elementary step CH₃C(C)CH₃* + O* → CH₃C(C)CH₂* + OH* on Mo(110) by harmonic transition-state theory on optB88-vdW//rev-vdW-DF2 (remark: the same calculation in rev-vdW-DF2 missed its lab check on barriers) => log10 of the forward rate coefficient in s⁻¹ per surface site at 200 °C, for unit coverages of the reactants 0.2, log10 of the forward rate coefficient in s⁻¹ per surface site at 300 °C, for unit coverages of the reactants 2.4, log10 of the forward rate coefficient in s⁻¹ per surface site at 400 °C, for unit coverages of the reactants 4.0, 300 °C reverse rate constant per site at unit coverages, log10(k/s⁻¹) 7.7
the reaction CH3NCCH* + O* → CH2NCCH* + OH* on Ru(10-11) by harmonic transition-state theory on r2SCAN+rVV10//rev-vdW-DF2 (remark: the same calculation in rev-vdW-DF2 missed its lab check on barriers) => log10 of the forward rate coefficient in s⁻¹ per surface site at 200 °C, for unit coverages of the reactants -4.6, log10 of the forward rate coefficient in s⁻¹ per surface site at 300 °C, for unit coverages of the reactants -1.6, log10 of the forward rate coefficient in s⁻¹ per surface site at 400 °C, for unit coverages of the reactants 0.5, 300 °C reverse rate constant per site at unit coverages, log10(k/s⁻¹) 3.3